First-principles data

With r2SCAN+rVV10, we obtain for tetragonal TiAl (110) grown on β-ZrMo2O8 (001) a shortest interfacial contact distance of 1.83 Å and an interface dipole barrier of -1.03 eV.
Calculations on ZnInAsTe (space group R3m, rhombohedral) with r²SCAN yield a crystallographic density D_x of 5.56 g/cc, a decomposition energy (negative if stable) of 10 meV/atom and an atomisation energy per atom of 2.72 eV per atom.
Calculations on half-Heusler yttrium palladium bismuthide with r²SCAN yield a B_0 of 87 GPa.
Calculations on β-Ag2MoO4 (110) grown on orthorhombic CaSc2O4 (001) with r2SCAN+rVV10 yield a work of separation of 1.68 J/m², a shortest interfacial contact distance of 2.06 Å and an interface dipole barrier of 0.234 eV.
Calculations on a film of Ag (111) on ZnGa2O4 (001) with r2SCAN+rVV10 with HSE06 band edges yield an n-type Schottky barrier of 1.20 eV.
Calculations on hexagonal TaB2 (10-11) grown on hexagonal Al5C3N (0001) with r2SCAN+rVV10 (remark: this method failed a lab check: work of separation) yield a work of separation of 1.40 J/m².
With r²SCAN, we obtain for Sc6Sn2O (space group P-3m1, trigonal) a B_0 of 85 GPa.
Calculations on δ-NbN (100) grown on monoclinic As2Te3 (001) with r2SCAN+rVV10 yield a shortest interfacial contact distance of 2.72 Å and an interface dipole barrier of -1.41 eV.
With HSE06 + spin-orbit coupling, we obtain for the Al0.25In0.75P/Ga0.25In0.75P heterojunction grown on AlP0.5625Sb0.4375(001) an E_c(Ga0.25In0.75P) - E_c(Al0.25In0.75P) of -0.286 eV, an E_v(Al0.25In0.75P) - E_v(Ga0.25In0.75P) of -0.113 eV, a calculated band gap E_g of Al0.25In0.75P of 1.97 eV and a calculated band gap E_g of Ga0.25In0.75P of 1.57 eV.
Calculations on Fdd2 PtF4(100) on Fd-3m Ge(100) with r2SCAN+rVV10 yield a work of separation of 3.26 J/m², a shortest interfacial contact distance of 1.70 Å and an interface dipole barrier of 5.34 eV.
Calculations on tetragonal Cu2ZnGeS4 (001) grown on anti-bixbyite Mg3P2 (100) with r2SCAN+rVV10 yield a work of separation of 0.745 J/m², a shortest interfacial contact distance of 2.21 Å and an interface dipole barrier of 0.138 eV.
With r2SCAN+rVV10 with HSE06 band edges, we obtain for the tetragonal NbAs (001)/tetragonal BaTiO3 (100) interface (remark: this method failed a lab check: a barrier's change between two metals on one substrate) an n-type Schottky barrier of 0.239 eV and a p-type Schottky barrier of 3.05 eV.
Calculations on orthorhombic Sc2S3 (001) grown on orthorhombic Ca2Ge (011) with r2SCAN+rVV10 yield a work of separation of 1.55 J/m², a shortest interfacial contact distance of 2.62 Å and an interface dipole barrier of 2.26 eV.
With r2SCAN+rVV10 with HSE06 band edges, we obtain for the tetragonal HfO2 (001)/tetragonal LaOF (001) heterojunction an E_v(HfO2) - E_v(LaOF) of -1.10 eV and an E_c(HfO2) - E_c(LaOF) of -1.19 eV.
With r2SCAN+rVV10 with HSE06 band edges, we obtain for Fm-3m TiN(100) on Ia-3 Gd2O3(110) (remark: this method failed a lab check: a barrier's change between two metals on one substrate; 4f levels left out) an n-type Schottky barrier of 1.16 eV and a p-type Schottky barrier of 4.23 eV.
With r2SCAN+rVV10, we obtain for fluorite ThO2 (110) grown on cubic SrF2 (110), coincidence cell 2 a work of separation of 2.02 J/m², a shortest interfacial contact distance of 2.51 Å and an interface dipole barrier of 0.447 eV.
Calculations on orthorhombic SnS (100) grown on cubic SrTiO3 (110) with r2SCAN+rVV10 yield a work of separation of 0.457 J/m², a shortest interfacial contact distance of 2.31 Å and an interface dipole barrier of 0.130 eV.
Calculations on the CsCl-type TbZn (111)/trigonal Ag2BaS2 (0001) interface with r2SCAN+rVV10 with HSE06 band edges (remark: this method failed a lab check: a barrier's change between two metals on one substrate; 4f levels left out) yield an n-type Schottky barrier of 0.112 eV and a p-type Schottky barrier of 1.88 eV.
Calculations on titanium arsenide (TiAs) (space group P63/mmc, hexagonal) with r²SCAN yield a shear modulus of 79 GPa and an E-modulus of 197 GPa.
With r2SCAN+rVV10 with HSE06 band edges, we obtain for the rhombohedral KLaO2 (0001)/rhombohedral NiBr2 (0001) heterojunction an E_v(KLaO2) - E_v(NiBr2) of 1.54 eV and an E_c(KLaO2) - E_c(NiBr2) of 3.39 eV.
With r²SCAN, we obtain for Ruddlesden–Popper Ba3Sn2O7 a shear modulus of 69 GPa and an E-modulus of 174 GPa.
Calculations on cubic TlBr (100) grown on orthorhombic SrBi2Ta2O9 (100) with r2SCAN+rVV10 yield a work of separation of 0.355 J/m², a shortest interfacial contact distance of 2.72 Å and an interface dipole barrier of -0.892 eV.
Calculations on the Ga0.4375In0.5625As/In0.4375Al0.5625As0.75P0.25 heterojunction grown on InP(001) with HSE06 + spin-orbit coupling yield an E_c(In0.4375Al0.5625As0.75P0.25) - E_c(Ga0.4375In0.5625As) of 0.721 eV, an E_v(Ga0.4375In0.5625As) - E_v(In0.4375Al0.5625As0.75P0.25) of 0.348 eV, a calculated band gap E_g of Ga0.4375In0.5625As of 0.601 eV and a calculated band gap E_g of In0.4375Al0.5625As0.75P0.25 of 1.67 eV.
Calculations on P2/c InNbO4(010) on P-31m BaSb2O6(10-11) with r2SCAN+rVV10 with HSE06 band edges yield an E_v(InNbO4) - E_v(BaSb2O6) of 0.367 eV and an E_c(InNbO4) - E_c(BaSb2O6) of 0.371 eV.
Calculations on monoclinic ZnSiO3 (100) grown on zircon-type NbBO4 (110) with r2SCAN+rVV10 yield a work of separation of 1.03 J/m² and a shortest interfacial contact distance of 1.98 Å.
Calculations on C2/m CuAl(001) on Cmcm SnSe(010) with r2SCAN+rVV10 (remark: this method failed a lab check: work of separation) yield a work of separation of 1.07 J/m².
Calculations on the rock-salt KF (100)/cubic Si (100) heterojunction with r2SCAN+rVV10 with HSE06 band edges yield an E_v(KF) - E_v(Si) of -6.45 eV and an E_c(KF) - E_c(Si) of 0.839 eV.
Calculations on C2/m CuAl(001) on Pm-3m KMgF3(100) with r2SCAN+rVV10 (remark: this method failed a lab check: work of separation) yield a work of separation of 0.734 J/m².
With r2SCAN+rVV10, we obtain for tetragonal GeO2 (101) grown on rhombohedral MgTiO3 (0001) a work of separation of 0.877 J/m², a shortest interfacial contact distance of 2.05 Å and an interface dipole barrier of -0.163 eV.
Calculations on AgMg(110) on LaScO3(100) (orthorhombic perovskite structure) with r2SCAN+rVV10 with HSE06 band edges yield an n-type Schottky barrier of 1.49 eV.
Calculations on TiGe2 on Ga2AsSb(001) with r2SCAN with HSE06 band edges (remark: this method failed a lab check: a barrier's change between two contacts on one III–V crystal; this method failed a lab check: a barrier's change between two nitrides or other such compounds on Si or Ge) yield an n-type Schottky barrier of 0.0412 eV and a p-type Schottky barrier of 0.370 eV.
Calculations on Fm-3m NbN(100) on Ibam SiS2(010) with r2SCAN+rVV10 (remark: this method failed a lab check: work of separation) yield a work of separation of 0.436 J/m².